Calculated properties

Co3VTa2 (space group P63/mmc, hexagonal) was studied in PBEsol, where its formation energy equals -0.32 eV/atom.
Within PET-OMat-S (machine-learned potential), Pt3Cu3Ga2 (space group Pmmm) is found to have a formation energy of -0.39 eV/atom.
BaCdIn (space group C2/m) was studied in PET-OMat-S (machine-learned potential), where its formation energy equals -0.42 eV/atom.
Within LDA, Ge5C7 (space group Cm, monoclinic) is found to have a formation energy of 0.99 eV/atom.
Within PBEsol, Zr5Sb (space group Cmmm) is found to have a formation energy of -0.30 eV/atom.
Within AM05, GaLu2Si2 (space group Immm, orthorhombic) (remark: doubtful: it includes the strain energy of another functional's geometry) is found to have a formation energy of -0.75 eV/atom.
Within PBEsol, Tl2ScYSe4 (space group P1, triclinic) is found to have a formation energy of -1.30 eV/atom.
ordered BaMg0.75Zn0.25 (space group P4/mmm, tetragonal) was studied in PBEsol, where its formation energy equals -0.08 eV/atom.